r2SCAN with a full core hole gives an O atom (neighbours Zn at 1.97 Å (which has 5 O), In at 2.06 Å (5 O), In at 2.06 Å (5 O)) in amorphous InGaZnO4 of low density (5.24 g/cm³) (defect-free, quenched sample 2, 1 eV broadening, energy scale calibrated to ZnO's measured peak) (remark: not checked against measurements; a learned potential made the glass) an oxygen K-edge photoabsorption cross section at peak 1 of 5 of 0.77 Mb, a X-ray absorption cross-section σ at the 2nd of 5 O K-edge peaks of 0.76 Mb, a photoabsorption cross-section σ at the 3rd of 5 O K-edge peaks of 0.75 Mb, an O K-edge XAS peak cross-section (peak 4 of 5) of 0.61 Mb and an O K-edge XAS peak cross-section (peak 5 of 5) of 0.38 Mb.